First-principles data

## YCu₅ (10-10) [P6/mmm]/InNbO₄ (010) [P2/c]
r2SCAN+rVV10 results
shortest nearest-neighbor distance across the interface: 2.11 Å
interface dipole potential: -0.166 eV

## SrTiO₃ (100) [Pm-3m] grown on Cu₂ZnSiTe₄ (001) [I-42m]
r2SCAN+rVV10 with HSE06 band edges results
valence-band offset (film minus the substrate): -2.00 eV
conduction-band offset (film minus the substrate): 0.455 eV

## ordered Ge₀.₁₂₅Si₀.₈₇₅ (space group P-43m, no. 215)
DFT-r2SCAN results
computed electronic band gap: 0.59 eV

## ScAuSn (110) [F-43m] grown on CuGaSe₂ (110) [I-42d]
r2SCAN+rVV10 with HSE06 band edges results
valence-band offset (film minus the substrate): 0.990 eV
conduction-band offset (film minus the substrate): -0.219 eV

## BaMoO₃ (100) [Pm-3m]/Cu₂CdSiTe₄ (001) [I-42m]
r2SCAN+rVV10 results
shortest nearest-neighbor distance across the interface: 2.05 Å
interface dipole potential: -1.13 eV

## monolayer GeSe in contact with VSe₂
r2SCAN+rVV10 with HSE06 band edges results
remark: this method failed a lab check: a barrier's change between two contacts, against spectra
Schottky barrier to the conduction band: 1.68 eV
Schottky barrier to the valence band: 0.189 eV

## NdNbO₄ (110) [C2/c] grown on Si (111) [Fd-3m], fit 2
r2SCAN+rVV10 with HSE06 band edges results
remark: 4f levels left out
valence-band offset (film minus the substrate): -2.60 eV
conduction-band offset (film minus the substrate): 1.47 eV

## Th₃N₄ (0001) [R-3m]/WSe₂ (0001) [P6₃/mmc], fit 2
r2SCAN+rVV10 results
work per unit area to separate the interface into two free surfaces: 0.410 J/m^2
shortest nearest-neighbor distance across the interface: 3.21 Å
interface dipole potential: 0.0584 eV

## 2L-La₂TeI₂
r2SCAN+rVV10 results
remark: this method failed a lab check: normal stiffness
normal stiffness per unit area: 28.5 GPa/nm

## ThP (100) [Fm-3m]/YCu₅ (0001) [P6/mmm]
r2SCAN+rVV10 results
work per unit area to separate the interface into two free surfaces: 2.25 J/m^2
shortest nearest-neighbor distance across the interface: 2.25 Å
interfacial contact potential: -1.75 eV

## Ru on GaAs(110)
r2SCAN with HSE06 band edges results
remark: this method failed a lab check: a barrier's change between two contacts on one III–V crystal; this method failed a lab check: a barrier's change between two nitrides or other such compounds on Si or Ge
Schottky barrier to the conduction band: 0.336 eV
Schottky barrier to the valence band: 0.890 eV
experimental value: Ru on GaAs: Schottky barrier for electrons = 1.09 eV (I/V curves)

## CaZrO3/Ca0.5Pb0.5SnO3 on SrTiO3(001)
a dielectric-dependent hybrid with spin–orbit coupling results
valence-band offset (first layer minus the second layer): -1.17 eV
computed band gap of the first layer: 6.23 eV
computed band gap of the second layer: 3.51 eV

## Pd₇Se₄ (010) [P2₁2₁2]/TiS₃ (101) [P2₁/m] stack
r2SCAN+rVV10 with HSE06 band edges results
remark: this method failed a lab check: a barrier's change between two metals on one substrate
Schottky barrier to the conduction band: 0.345 eV
Schottky barrier to the valence band: 0.741 eV

## SrTl (100) [Pm-3m]/CuPN₂ (101) [I-42d]
r2SCAN+rVV10 results
remark: this method failed a lab check: work of separation
work per unit area to separate the interface into two free surfaces: 3.09 J/m^2

## TiAl (110) [P4/mmm]/Pb₂ZrTiO₆ (110) [I4mm] [perovskite (100)] stack
r2SCAN+rVV10 with HSE06 band edges results
remark: this method failed a lab check: a barrier's change between two metals on one substrate
Schottky barrier to the valence band: 3.21 eV

## In (110) [I4/mmm]/CoSi (100) [P2₁3], fit 2
r2SCAN+rVV10 results
work per unit area to separate the interface into two free surfaces: 1.87 J/m^2
shortest nearest-neighbor distance across the interface: 2.57 Å
interfacial contact potential: -0.675 eV

## Au (111) [Fm-3m]/Tl₂BeF₄ (100) [Pnma]
r2SCAN+rVV10 results
shortest nearest-neighbor distance across the interface: 2.57 Å
interface dipole potential: 0.498 eV

## Fe₂B (001) [I4/mcm]/ZrO₂ (001) [P4₂/nmc]
r2SCAN+rVV10 results
shortest nearest-neighbor distance across the interface: 1.41 Å
interface dipole potential: 0.910 eV

## Cmcm ZrTe5(021) on Fm-3m Cu(100), fit 3
r2SCAN+rVV10 results
work per unit area to separate the interface into two free surfaces: 1.26 J/m^2
shortest nearest-neighbor distance across the interface: 2.49 Å
interfacial contact potential: 0.0695 eV

## Pt (100) [Fm-3m]/YSi₂ (001) [I4₁/amd]
r2SCAN+rVV10 results
work per unit area to separate the interface into two free surfaces: 5.91 J/m^2
shortest nearest-neighbor distance across the interface: 2.34 Å
interfacial contact potential: 1.32 eV

## Ta₂C (10-10) [P-3m1]/B₄C (010) [Cm]
r2SCAN+rVV10 results
remark: this method failed a lab check: work of separation
work per unit area to separate the interface into two free surfaces: 4.89 J/m^2

## Sc3Ga4 (space group Immm)
DFT-r2SCAN results
remark: the magnetic order is undecided
magnetic moment per atom: 0.00 μB/atom

## NbN (100) [Fm-3m]/Pd₂B (010) [Pnnm]
r2SCAN+rVV10 results
work per unit area to separate the interface into two free surfaces: 1.86 J/m^2
shortest nearest-neighbor distance across the interface: 2.11 Å
interfacial contact potential: -1.32 eV

## SrMoO₄ (001) [I4₁/a] grown on ZnGeN₂ (010) [Pna2₁]
r2SCAN+rVV10 with HSE06 band edges results
valence-band offset (film minus the substrate): -1.78 eV
conduction-band offset (film minus the substrate): 0.140 eV